Calculated properties

AlCu (P4/mmm), +2.25% biaxial strain in the (001) plane / MACE-MPA-0 (machine-learned potential) / frequency of the lowest Γ-point optical mode (negative values denote imaginary frequencies): 199.0 1/cm
C6Si5Ta (P3m1) / GFN1-xTB (tight binding) / frequency of the lowest Γ-point optical mode (negative values denote imaginary frequencies): 49.03 1/cm
ordered Al0.5Ga0.5P (P-4m2) / GGA-PBEsol / frequency of the lowest Γ-point optical mode (negative values denote imaginary frequencies): 116.2 1/cm
CoOPbS (Cmcm) / MACE-MPA-0 (machine-learned potential) / frequency of the lowest Γ-point optical mode (negative values denote imaginary frequencies): -170.5 1/cm
LaAlO3 (P63/mmc) / GGA-PBEsol (remark: doubtful) / frequency of the lowest Γ-point optical mode (negative values denote imaginary frequencies): 73.76 1/cm
GeHfO4 (I-4m2), with the lattice vectors of HfSiO4 / DFT-LDA / frequency of the lowest Γ-point optical mode (negative values denote imaginary frequencies): 144.8 1/cm / average high-frequency dielectric constant: 4.055 / static refractive index n(0) averaged over directions: 2.014 / birefringence n_∥ − n_⊥ relative to the optic axis: 0.010
stannite Cu2GeHgS4, ε_biax = +0.75% in the (001) plane / SevenNet-0+D3(BJ) (machine-learned potential) / frequency of the lowest Γ-point optical mode (negative values denote imaginary frequencies): 41.29 1/cm
AlAsP2Sb2 (P3m1) / GGA-PBEsol (remark: doubtful: it relaxed to a cell whose proportions differ from the given one's by over 8%) / frequency of the lowest Γ-point optical mode (negative values denote imaginary frequencies): -25.46 1/cm